DFT results

NbTaAsP (P1), neutral V<sub>P</sub> (site 1 of 2), 24-atom supercell by optB88-vdW → electronic DOS in a window of about ±0.4 eV centered on the Fermi energy 0.418 states/eV per atom
InPdTiMg (P4mm), Co<sub>Pd</sub>, 25% Co-doped by DFT-PBEsol → electronic DOS in a window of about ±0.4 eV centered on the Fermi energy 0.685 states/eV per atom
Zn<sub>2</sub>ZrSc (Fm-3m), neutral V<sub>Sc</sub>, 32-atom supercell by DFT (r2SCAN) → electronic DOS in a window of about ±0.4 eV centered on the Fermi energy 0.780 states/eV per atom
Pt<sub>12</sub>TaSc<sub>3</sub> (P4/mmm), neutral V<sub>Pt</sub> (site 1 of 5), 32-atom supercell by r2SCAN-L → electronic DOS in a window of about ±0.4 eV centered on the Fermi energy 0.460 states/eV per atom
NbGe<sub>2</sub> (P3<sub>2</sub>12), Zr<sub>Nb</sub>, substituted fraction x = 1/9 by HISS → electronic DOS in a window of about ±0.4 eV centered on the Fermi energy 0.265 states/eV per atom
Ca<sub>3</sub>NTe (Pm-3m), neutral V<sub>Ca</sub>, 40-atom supercell by DFT-PBEsol → electronic DOS in a window of about ±0.4 eV centered on the Fermi energy 0.352 states/eV per atom
Pt<sub>5</sub>Pd<sub>3</sub>Si<sub>2</sub>Ge<sub>6</sub> (Pm), neutral V<sub>Pt</sub> (next to 4 Ge, 2 Pd, 2 Pt and 2 Si), 32-atom supercell by DFT (r2SCAN) → electronic DOS in a window of about ±0.4 eV centered on the Fermi energy 0.265 states/eV per atom
Nb<sub>3</sub>Ca<sub>2</sub>O<sub>8</sub> (C2/m) by DFT (LDA) (remark: doubtful: a missing or small moment may come from starting with too little spin, or none) → electronic DOS in a window of about ±0.4 eV centered on the Fermi energy 0.303 states/eV per atom
Sn<sub>4</sub>GaAu<sub>5</sub> (P1), neutral Sn<sub>Au</sub> (site 5 of 5), 30-atom supercell by DFT-PBEsol → electronic DOS in a window of about ±0.4 eV centered on the Fermi energy 0.385 states/eV per atom
W<sub>2</sub>Nb<sub>2</sub>Ti<sub>3</sub>N<sub>7</sub> (P3m1), Pb<sub>W</sub> (site 2 of 2), 25% Pb-doped by SOGGA → electronic DOS in a window of about ±0.4 eV centered on the Fermi energy 0.394 states/eV per atom
Au<sub>2</sub>CoSc<sub>3</sub> (P4/mmm) by DFT-PBEsol → electronic DOS in a window of about ±0.4 eV centered on the Fermi energy 0.739 states/eV per atom, spin polarization around the Fermi energy -0.92 %, maximum local spin moment 0.677 μ_B
D0c AlPt<sub>3</sub>, Ge<sub>Pt</sub> (site 1 of 2), 16.7% Ge-doped by DFT (r2SCAN) → electronic DOS in a window of about ±0.4 eV centered on the Fermi energy 0.425 states/eV per atom
Pd<sub>6</sub>ScLa (P4/mmm) by r2SCAN-L → electronic DOS in a window of about ±0.4 eV centered on the Fermi energy 0.439 states/eV per atom
PdRh<sub>6</sub>Ru (P4/mmm) by LAK → electronic DOS in a window of about ±0.4 eV centered on the Fermi energy 1.202 states/eV per atom
UPS (P4/nmm), Br<sub>S</sub>, 12.5% Br-doped by DFT-PBEsol → electronic DOS in a window of about ±0.4 eV centered on the Fermi energy 1.691 states/eV per atom, spin polarization around the Fermi energy 62.44 %, M<sub>tot</sub> per cell 16.31 μ_B, maximum local spin moment 1.801 μ_B
W<sub>2</sub>Ta<sub>3</sub>N<sub>5</sub> (P-6m2), neutral V<sub>N</sub> (site 1 of 3), 40-atom supercell by hybrid DFT (HSE06) → electronic DOS in a window of about ±0.4 eV centered on the Fermi energy 0.226 states/eV per atom